DFT results

crystal	symmetry	case	theory	atomic volume [Å³ per atom]
MgCdSn2P4	I-4	+3% biaxial strain in the (001) plane	PET-OMat-S (machine-learned potential)	26.5
Ge<sub>3</sub>P<sub>4</sub>	P6<sub>3</sub>/m	-	r²SCAN	23.6
Hf<sub>5</sub>CN<sub>4</sub>	R-3m	-	PBE	11.8
Y<sub>3</sub>GaO<sub>6</sub>	Cmc2<sub>1</sub>	+1% uniaxial strain along [001]	PBEsol	13.1
GaAlNP	Pmm2	-2% biaxial strain in the (001) plane	r2SCAN+D3(BJ)	14.7
Li<sub>2</sub>NbAsO<sub>6</sub>	R3	+3% uniaxial strain along [0001]	PBE	11.1
ZrTi<sub>2</sub>N<sub>3</sub>	Immm	-	PET-MAD-S 1.6 (machine-learned potential)	10.5
Mg<sub>3</sub>Al<sub>2</sub>N<sub>4</sub>	C2/c	-0.75% biaxial strain in the (010) plane	PET-MAD-S 1.6 (machine-learned potential)	10.8